Computed values

rev-vdW-DF2 predicts that F–P bond scission of PF* to F* + P* over Rh(211) (remark: this method missed its lab check) has a forward activation barrier from the adsorbed reactant of 0.91 eV.
optB88-vdW//rev-vdW-DF2 gives the splitting of surface-bound C₂H₄ into surface-bound CH₂CH and H on the Al/Ni-terminated (110) face of NiAl already carrying 6.4 Al(CH₃) adsorbates per square nanometer (0.94 nm² of surface per periodic cell) (remark: the same calculation in rev-vdW-DF2 missed its lab check on clean surfaces' barriers; the layer rearranges into a higher form than its reference, and a lower one may exist; only an estimate, as no saddle converged) a forward activation barrier from the adsorbed reactant of 1.58 eV, a transition-state energy relative to the separately adsorbed products of 0.69 eV and a TS energy vs. gas-phase reactant of 1.37 eV.
rev-vdW-DF2 predicts that the reaction Ru(CH3NC(CH3)NCH2)(Me-amd)* → Ru(Me-amd)* + CH3NC(CH3)NCH2* on Al-terminated RuAl(100) (Me-amd: N,N'-dimethylacetamidinate) (remark: this method missed its lab check; the barrier may be far too high, as the path may not begin at the reactant's lowest pose) has a forward activation barrier from the adsorbed reactant of 1.44 eV.
r2SCAN+rVV10//rev-vdW-DF2 predicts that the reaction cyclo[CCHCH2CH2CHCH]* → cyclo[CCHCH2CHCHCH]* + H* on Co(0001) (remark: the same calculation in rev-vdW-DF2 missed its lab check) has a forward activation barrier from the adsorbed reactant of 0.33 eV.
r2SCAN+rVV10//rev-vdW-DF2 gives the reaction CH3CH(C)NCHCNCCH2* → CH3CH(C)NCHCNCCH* + H* on Ni(111) (remark: the same calculation in rev-vdW-DF2 missed its lab check; close to its periodic image, so may depend on the cell's size) a forward activation barrier from the adsorbed reactant of 0.65 eV.
optB88-vdW//rev-vdW-DF2 gives the splitting of adsorbed CH₃CHCH₂ into adsorbed CH₃CHCH and one hydrogen adatom on the silicon-terminated (101̄1) plane of hexagonal MoSi₂ (remark: the same calculation in rev-vdW-DF2 missed its lab check) a forward activation barrier from the adsorbed reactant of 0.79 eV and a TS energy vs. gas-phase reactant of -0.58 eV.
rev-vdW-DF2 gives Mo(OH)Cl₂_ads → MoCl₂_ads + OH_ads on Mo₂N(001) (β phase, Mo/N surface termination) (remark: this method missed its lab check) a forward activation barrier from the adsorbed reactant of 0.61 eV.
RPBE//rev-vdW-DF2 gives SiF₃I(ads) → SiF₃(ads) + I(ads) on C54-TiSi₂(131) (Si/Ti termination, a < b < c) a forward activation barrier from the adsorbed reactant of 0.18 eV and a TS energy vs. gas-phase reactant of 0.16 eV.
optB88-vdW//rev-vdW-DF2 gives the reaction Ti(CH3CH(CH3)O)(NH3)* → Ti(CH3CH(CH3)OH)(NH2)* on N/Ti-terminated TiN(100) (remark: the same calculation in rev-vdW-DF2 missed its lab check; a reactant or product has no intact minimum) a forward activation barrier from the adsorbed reactant of 1.30 eV.
rev-vdW-DF2 predicts that N(CH₃)₂ ligand loss from Al(N(CH₃)₂)(CH₃)₂* to give Al(CH₃)₂* and N(CH₃)₂* on aluminum-terminated γ-TiAl(110) (remark: this method missed its lab check; further bonds break past the saddle) has a forward activation barrier from the adsorbed reactant of 0.69 eV and a TS energy vs. gas-phase reactant of -1.06 eV.
RPBE//rev-vdW-DF2 predicts that SiCl₂* → SiCl* + Cl* on the Si-terminated CoSi₂(111) surface has a forward activation barrier from the adsorbed reactant of 0.77 eV and a TS energy vs. gas-phase reactant of -0.83 eV.
optB88-vdW//rev-vdW-DF2 predicts that CHNH* dissociation to CNH* + H* over Si-terminated TiSi(210) (lattice constants b < c < a) (remark: the same calculation in rev-vdW-DF2 missed its lab check) has a forward activation barrier from the adsorbed reactant of 0.92 eV.
optB88-vdW//rev-vdW-DF2 gives the reaction CH2C(CH2)N* → CH2CN* + CH2* on Cu(111) (remark: the same calculation in rev-vdW-DF2 missed its lab check) a forward activation barrier from the adsorbed reactant of 1.28 eV.
RPBE//rev-vdW-DF2 predicts that breakdown of CC(O)O already adsorbed on molybdenum (321) into CO₂* and adsorbed C (remark: the saddle has no imaginary mode on a rigid slab; the barrier may be too low, as DFT didn't follow the whole path) has a forward activation barrier from the adsorbed reactant of 0.91 eV.
optB88-vdW//rev-vdW-DF2 predicts that AlH₂(CH₃)(ads) → AlH(CH₃)(ads) + H(ads) on Al-terminated θ-phase CuAl₂(001) (remark: the same calculation in rev-vdW-DF2 missed its lab check) has a forward activation barrier from the adsorbed reactant of 0.34 eV and a TS energy vs. gas-phase reactant of -1.55 eV.
rev-vdW-DF2 gives the reaction COH* → CO* + H* on Al-terminated Al3Ta(110) (remark: this method missed its lab check) a forward activation barrier from the adsorbed reactant of 0.78 eV.
rev-vdW-DF2 gives Rh(C₂H₅)Cl₂* → Rh(C₂H₄)Cl₂* + H* on Al/Rh-terminated RhAl(110) (remark: this method missed its lab check) a forward activation barrier from the adsorbed reactant of 0.93 eV.
rev-vdW-DF2 predicts that the reaction CHC* → CH* + C* on Si-terminated tetragonal WSi2(112) (remark: this method missed its lab check; a much lower path may exist) has a forward activation barrier from the adsorbed reactant of 2.02 eV.
RPBE//rev-vdW-DF2 gives the loss of one O atom from adsorbed RuO₄ to the Ru(0001) surface, leaving RuO₃* and O*, at a hydrogen precoverage of 11.8 atoms per nm² (1.02 nm² of surface per periodic cell) (remark: it may split as it lands) a forward activation barrier from the adsorbed reactant of 0.32 eV.
RPBE//rev-vdW-DF2 predicts that the elementary step Al(C₂H₅)F₂* → AlF₂* + C₂H₅* on IrAl(110) with mixed Al/Ir termination (remark: the saddle has no imaginary mode on a rigid slab; an earlier saddle may be higher) has a forward activation barrier from the adsorbed reactant of 0.40 eV and a TS energy vs. gas-phase reactant of -0.87 eV.
RPBE//rev-vdW-DF2 gives CH₃CH₂CH₂CH(a) → CH₃CH₂CH₂C(a) + H(a) on the Ir(211) facet a forward activation barrier from the adsorbed reactant of 0.35 eV.
r2SCAN+rVV10//rev-vdW-DF2 predicts that the reaction C2* → 2 C* on Si-terminated IrSi(011) (axes b < a < c) (remark: the same calculation in rev-vdW-DF2 missed its lab check; a lower path, on which other bonds change too, may exist) has a forward activation barrier from the adsorbed reactant of 2.77 eV.
optB88-vdW//rev-vdW-DF2 predicts that CNH* dissociation to NH* + C* on MnP-type RhSi(011) (Si termination, b < a < c setting) (remark: the same calculation in rev-vdW-DF2 missed its lab check; the barrier may be too low, as DFT didn't follow the whole path) has a forward activation barrier from the adsorbed reactant of 2.32 eV.
r2SCAN+rVV10//rev-vdW-DF2 gives the reaction Co(acac)* → Co(CH3C(O)CHC(CH2)O)* + H* on Co/Si-terminated CoSi(100) (acac: acetylacetonate) (remark: the same calculation in rev-vdW-DF2 missed its lab check; the energy of spin polarization is rev-vdW-DF2's; the slab's lower magnetic state isn't used) a forward activation barrier from the adsorbed reactant of 0.76 eV.
optB88-vdW//rev-vdW-DF2 gives the reaction SiCl3N(CH3)2* → SiCl2N(CH3)2* + Cl* on Si-terminated NiSi2(111) (remark: the same calculation in rev-vdW-DF2 missed its lab check) a forward activation barrier from the adsorbed reactant of 0.84 eV and a TS energy vs. gas-phase reactant of 0.09 eV.
r2SCAN+rVV10//rev-vdW-DF2 predicts that CH₃N* → CH₃* + N* on the Si-terminated Mo₅Si₃(110) surface (remark: the same calculation in rev-vdW-DF2 missed its lab check) has a forward activation barrier from the adsorbed reactant of 2.40 eV.
RPBE//rev-vdW-DF2 gives the elementary step CH₃C(CH₂)CH₃* → CH₃C(CH₂)CH₂* + H* on the N-terminated (101̄1) surface of ε-phase TaN a forward activation barrier from the adsorbed reactant of 0.56 eV and a TS energy vs. gas-phase reactant of -0.01 eV.
optB88-vdW//rev-vdW-DF2 gives the reaction Mo((CH3)3CN)* → Mo(CH3C(CH2)(CH3)N)* + H* on Si-terminated Mo3Si(110) (remark: the same calculation in rev-vdW-DF2 missed its lab check; the barrier may be too low, as DFT didn't follow the whole path) a forward activation barrier from the adsorbed reactant of 0.88 eV.
optB88-vdW//rev-vdW-DF2 predicts that the reaction cyclo[CH(SiI2)CHCHCHCH]* → (Cp)* + SiI2* on Si-terminated NbSi2(10-12) (remark: the same calculation in rev-vdW-DF2 missed its lab check; a bond is so stretched that an adsorbate may be little more than its pieces; further bonds break past the saddle) has a forward activation barrier from the adsorbed reactant of 1.00 eV.
rev-vdW-DF2 gives the reaction CHCC* → CCC* + H* on Si-terminated ZrSi2(021) (axes c < a < b) (remark: this method missed its lab check) a forward activation barrier from the adsorbed reactant of 1.41 eV.
rev-vdW-DF2 predicts that SiHF* → SiF* + H* on Ni/Si-terminated NiSi(111) (remark: this method missed its lab check; the surface itself rearranges) has a forward activation barrier from the adsorbed reactant of 0.40 eV.
rev-vdW-DF2 predicts that CHNH₂* → CNH₂* + H* on the Al-terminated Al₃Ti(110) surface (remark: this method missed its lab check) has a forward activation barrier from the adsorbed reactant of 0.59 eV.